AM05 predicts that Zr2MoGe2 [P4/mbm] has an electronic DOS in a window of about ±0.2 eV centered on the Fermi energy of 0.331 states/eV per atom.
DFT (PBEsol) gives SrMg2Ni [Cmcm] (remark: doubtful: the k-mesh, or the interpolation on it, may be too coarse) an electronic DOS in a window of about ±0.2 eV centered on the Fermi energy of 0.672 states/eV per atom.
DFT (r2SCAN) gives Ir2Cu3Al3 [P3m1] ((0001)-plane biaxial strain: +1.5%) an electronic DOS in a window of about ±0.2 eV centered on the Fermi energy of 0.286 states/eV per atom.
hybrid DFT (HSE06) gives TaW2S2Se4 [P3m1] an electronic DOS in a window of about ±0.2 eV centered on the Fermi energy of 0.317 states/eV per atom.